β-Si3N4(0001) surface with 6.0 NH2/nm² and 6.0 NH/nm², reaction N-H* + HfI4 → N-HfI3* + HI (first ligand exchange), 1.50 nm² supercell
functional: r²SCAN+rVV10
product-state bond length of the newly formed Hf–N bond: 2.04 Å